[DFT (PBEsol)] Hg4CdSe5 (space group I-4m2) (remark: 68% if the elements aren't told apart): surface area fraction of the dominant form on the equilibrium crystal shape = 34 %
[the study of adsorption in HSE06 (starting from r²SCAN+rVV10's structures)] Ba3AlAs3 (space group Cmce), (001) surface: energy of adsorption of CO from the Heyd–Scuseria–Ernzerhof (HSE06) functional = -0.25 eV